{"formula": "adsorbate-free Mo(110)", "case": "band of the antisymmetric Mo-N stretch of N bonded to C and three Mo (the lower in wavenumber of 2 such; one mode per cell) at the reacting site after the step NMe2* → NMe* + CH3* (earlier: NMe2 is adsorbed alone), 1.1 nm² supercell", "xc": "r2SCAN+rVV10", "remark": "the product may have lower forms", "d_avg of the bonds involved in the stretching mode [Å]": 2.115, "Cartesian force constant of the bonded pair projected onto the bond axis [eV/Å²]": 7.0}
{"formula": "α-cristobalite SiO2(101) with 4.9 single silanols per nm²", "case": "band of the Hf-C stretch of CH bonded to two C and Hf (mixed with the skeletal bend at CH bonded to two C and Hf; 2 modes per cell) at the reacting site after the step O-H* + HfCp2Me2 → O-Hf(C5H5)2Me* + CH4, 1.6 nm² cell", "xc": "r2SCAN+rVV10", "remark": "the product may have lower forms", "d_avg of the bonds involved in the stretching mode [Å]": 2.500, "Cartesian force constant of the bonded pair projected onto the bond axis [eV/Å²]": 3.3}